Computed values

* Ag_5 cluster on monolayer MoSe2, lowest flat-lying form: r²SCAN+rVV10 (remark: the program warned about an electronic state; the flat form isn't level) closest Ag···Ag contact within the cluster 2.67 Å, nearest-neighbour distance to surface Se 2.71 Å, sum of the Bader charges of the cluster atoms 0.38 e, net Hirshfeld spin moment of the cluster 0.5 μB, cluster/support interaction energy with the isolated cluster kept at its adsorbed geometry (positive for attraction) 2.20 eV